amorphous Si3N4 with 4.3 F and 4.3 NH per nm², O atom (in C2H3O2; bonded to C, and to Si of the surface) of reacted acetic acid (split into C2H3O2 (on Si) and H (on N)), coverage 0.86 per nm² / HSE06 ΔSCF on r2SCAN+rVV10 geometries (remark: not checked against measurements; one small patch, and a learned potential made the glass; the surface is metastable, as it has a lower form; other products may be lower) / O 1s binding energy minus that of O bonded to C in gaseous AcOH -0.63 eV
amorphous Ga2O3, O atom (neighbours Ga at 1.86 Å (which has 4 O), Ga at 1.87 Å (4 O), Ga at 1.90 Å (4 O)), defect-free, quenched sample 7 / LAK ΔSCF on r2SCAN geometries (remark: not checked against measurements; a learned potential made the glass) / ΔEB(O 1s) with respect to the pristine-film O average 0.95 eV
rutile GeO2 (P42/mnm), As on Ge's site next to a vacancy of O, charge -1, atom: O with 2 Ge at 1.85 to 1.86 Å and 1 As at 2.01 Å, 2.0 Å from the defect / PBEsol ΔSCF on r2SCAN geometries (remark: such values missed their lab check) / ΔEB(O 1s) relative to the perfect crystal -0.89 eV
(0001)-oriented hexagonal La2O3 with a hydroxylated surface carrying 10.0 OH sites per nm², surface O atom (bonded to 2 La, and to Ta of the adsorbate; 0.1 Å below the adsorbate-free surface's top heavy atom) beside the adsorbed product of the step O-H* + Ta(NtBu)(NEt2)3 → O-Ta(NtBu)(NEt2)2* + HNEt2, 0.83 nm⁻² coverage / r2SCAN ΔSCF on r2SCAN+rVV10 geometries (remark: its lab check passed, but had no case like this; one of several forms of this termination; the surface is metastable, as it has a lower form; the substrate's O line converged slowly; the product may have lower forms; a little less sure, as it converged slowly) / O 1s chemical shift referenced to the substrate's own O 1s line 0.69 eV / final-state contribution to the O 1s core-level shift relative to the substrate peak 0.17 eV